Computed values

Cs2Cd2SSe2 [C2/m], -2% biaxial strain in the (100) plane; DFT (PBEsol); energy relative to the unstrained cell: 3.332 meV/atom; mean in-plane stress, positive in tension: -0.839 GPa
MgCaBa [I4mm]; HSE06 hybrid DFT; density of states within about 0.2 eV of the Fermi level: 0.969 states/eV per atom; mean Fermi velocity: 3.249 10⁵ m/s
NiRuMo2 [Pmm2]; BLYP; energy of formation: 0.0 eV/atom
GaAgTi6 [P-6m2]; DFT (PBEsol); lowest optical phonon at the zone centre (negative if imaginary): 102.2 cm⁻¹
HgZn3Te4 [P-43m]; DFT-LDA; volume: 29 Å³/atom
TiSi3C4 [R3m], at p = 8 GPa; r2SCAN meta-GGA; volume: 11 Å³/atom
CaO4 [P2/m]; SCAN+rVV10; density of states within about 0.2 eV of the Fermi level: 0.857 states/eV per atom
Li2ZnSiS4 [Pmn21]; r2SCAN meta-GGA; volume: 19 Å³/atom